Simulation summary

Sr2Pd3Ge (space group R-3m), neutral Ge-on-Pd antisite, 24-atom cell by DFT-PBEsol -> density of states N(E) averaged over approximately EF ± 0.4 eV 0.442 states/eV per atom
WMoNi2 (space group P4/mmm) by BEEF-vdW -> density of states N(E) averaged over approximately EF ± 0.4 eV 0.965 states/eV per atom
Ba₄Ag₂Ga (space group R-3m) by HSE12 -> density of states N(E) averaged over approximately EF ± 0.4 eV 0.587 states/eV per atom
TaWMo₂Se₈ (space group Imm2), indium on the molybdenum site, 1 in every 4 substituted by HSE06+D3(BJ) -> density of states N(E) averaged over approximately EF ± 0.4 eV 0.412 states/eV per atom
SrAuSn (space group P-6m2) by HSEsol+SOC -> density of states N(E) averaged over approximately EF ± 0.4 eV 0.279 states/eV per atom
ordered ZrPtSi₀.₂₅Ge₀.₇₅ (space group Pm) by DFT-r2SCAN (remark: doubtful: the average over energy may be far from the value at the Fermi level itself, and can even change the other way) -> density of states N(E) averaged over approximately EF ± 0.4 eV 0.242 states/eV per atom
TiTa₂WN₄ (space group P3m1), antimony on the tantalum site (site 2 of 2), 12.5% Sb substitution by DFT-r2SCAN -> density of states N(E) averaged over approximately EF ± 0.4 eV 0.208 states/eV per atom
WTi₃O₈ (space group C2) by DFT-PBEsol -> density of states N(E) averaged over approximately EF ± 0.4 eV 0.609 states/eV per atom, near-EF spin polarization 28.22 %, largest local magnetic moment (spin contribution) 0.257 Bohr magnetons
PtTa2S4Se2, Cl substituting for Se in a sheet, 1 in 10 by DFT-PBEsol -> density of states N(E) averaged over approximately EF ± 0.4 eV 0.155 states/eV per atom
1T-TaS₂ (space group P-3m1) by PBEsol+SOC (remark: doubtful: the cell's symmetry or starting geometry may have kept it from a lower structure) -> density of states N(E) averaged over approximately EF ± 0.4 eV 0.473 states/eV per atom
La2Ir3PdAl4 (space group P-4m2) by r2SCAN+SOC -> density of states N(E) averaged over approximately EF ± 0.4 eV 0.595 states/eV per atom
Pd₁₄ZnAs (space group Amm2) by DFT-PBEsol -> density of states N(E) averaged over approximately EF ± 0.4 eV 1.175 states/eV per atom